Computed values

An ordered monolayer of the phosphonic acid C2H7O3P (R-PO(OH)2 → RPO3H* + H*, R = ethyl, H* on a surface anion) on clean rutile TiO2(110) (surface density 2.61 molecules per nm², 1 in each cell) was studied in BEEF-vdW on rev-vdW-DF2 geometries (remark: this kind of calculation missed its lab check; sensitive to the slab's thickness; such changes were mostly too negative), where its coating-induced work function change Δφ from the vacuum level shift under flat-band conditions equals -1.37 eV.
An ordered monolayer of the amine C10H6F17N (R-NH2 → RNH2*, R = 1H,1H,2H,2H-perfluorodecyl) on unmodified tantalum (110) (surface density 3.72 molecules per nm², 2 in each cell) was studied in rev-vdW-DF2 (remark: this kind of calculation missed its lab check; such changes were mostly too negative), where its work function shift relative to the uncoated surface equals -1.24 eV.
Within rev-vdW-DF2, an ordered monolayer of the sulfonic acid C8H18O3S (R-SO3H → RSO3* + H*, R = octyl, H* on a surface anion) on bare tetragonal SrTiO3(001), SrO-ended (surface density 3.3 molecules per nm², 1 in each cell) (remark: this kind of calculation missed its lab check; such changes were mostly too negative) is found to have a coating-induced work function change Δφ from the vacuum level shift under flat-band conditions of 1.38 eV.
An ordered monolayer of the silanetriol C4H12O3Si (O-H* + R-Si(OH)3 → O-Si(OH)2R* + H2O, R = butyl) on hydroxylated monoclinic ZrO2(-111) with 4.5 bridging OH per nm² (surface density 4.51 molecules per nm², 2 in each cell) was studied in BEEF-vdW on rev-vdW-DF2 geometries (remark: this kind of calculation missed its lab check; such changes were mostly too negative; the silanes aren't cross-linked; includes a rearrangement of the surface), where its coating-induced work function change Δφ from the vacuum level shift under flat-band conditions equals 0.00 eV.
Within rev-vdW-DF2, an ordered monolayer of the carboxylic acid C7HF5O2 (R-COOH → RCOO* + ½ H2, R = pentafluorophenyl) on unmodified gold (111) (surface density 3.92 molecules per nm², 2 in each cell) (remark: this kind of calculation missed its lab check; such changes were mostly too negative; without the herringbone reconstruction) is found to have a work function shift relative to the uncoated surface of 0.87 eV.
An ordered monolayer of the amine C10H6F17N (R-NH2 → RNH2*, R = 1H,1H,2H,2H-perfluorodecyl) on pristine (110) face of RuAl (surface density 3.19 molecules per nm², 2 in each cell) was studied in r²SCAN+rVV10 on rev-vdW-DF2 geometries (remark: this kind of calculation missed its lab check; r2SCAN+rVV10's magnetism here may be an artefact; such changes were mostly too negative), where its work function shift relative to the uncoated surface equals -1.14 eV.
Within optB88-vdW on rev-vdW-DF2 geometries, an ordered monolayer of the thiol C11H22S (R-SH → RS* + ½ H2, R = undec-10-enyl) on unmodified copper (100) (surface density 4.51 molecules per nm², 2 in each cell) (remark: this kind of calculation missed its lab check; without the metal adatoms that real thiolates bind; such changes were mostly too negative; noisy by about 0.05 eV) is found to have a work function shift relative to the uncoated surface of -1.52 eV.
Within rev-vdW-DF2, an ordered monolayer of the aminosilane C11H19NSi (O-H* + R-SiMe2(NMe2) → O-SiMe2R* + HNMe2, R = benzyl) on 4H-SiC(0001), with one OH on each top Si atom (surface density 2.04 molecules per nm², 1 in each cell) (remark: this kind of calculation missed its lab check; on the hexagonally stacked one of this polytype's two terraces; such changes were mostly too negative; the uncoated slab has two close forms, which differ in work function) is found to have a coating-induced work function change Δφ from the vacuum level shift under flat-band conditions of 0.27 eV.
An ordered monolayer of the phosphonic acid C11H26NO3P (R-PO(OH)2 → RPO3H* + H*, R = 11-aminoundecyl, H* on a surface anion) on pristine (10-10) face of GaN (surface density 4.06 molecules per nm², 2 in each cell) was studied in rev-vdW-DF2 (remark: this kind of calculation missed its lab check; such changes were mostly too negative; protons moved, so the layer isn't quite the equation's product), where its coating-induced work function change Δφ from the vacuum level shift under flat-band conditions equals 0.26 eV.
Within r²SCAN+rVV10 on rev-vdW-DF2 geometries, an ordered monolayer of the phosphonic acid C18H39O3P (R-PO(OH)2 → RPO3H* + ½ H2, R = octadecyl) on bare β-Mo2N(001) (3.69 molecules per nm², 2 per cell) (remark: this kind of calculation missed its lab check; r2SCAN+rVV10's magnetism here may be an artefact; such changes were mostly too negative; protons moved, so the layer isn't quite the equation's product) is found to have a work function shift relative to the uncoated surface of -0.99 eV.
Within rev-vdW-DF2, an ordered monolayer of the alkyne C6H10 (R-C≡CH → RCC* + ½ H2, R = butyl) on unmodified platinum (111) (surface density 3.75 molecules per nm², 1 in each cell) (remark: this kind of calculation missed its lab check; such changes were mostly too negative) is found to have a work function shift relative to the uncoated surface of -2.33 eV.
An ordered monolayer of the amine C8H19N (R-NH2 → RNH2*, R = octyl) on unmodified palladium (111) (surface density 4.36 molecules per nm², 2 in each cell) was studied in BEEF-vdW on rev-vdW-DF2 geometries (remark: this kind of calculation missed its lab check; r2SCAN+rVV10's magnetism here may be an artefact; such changes were mostly too negative), where its work function shift relative to the uncoated surface equals -2.83 eV.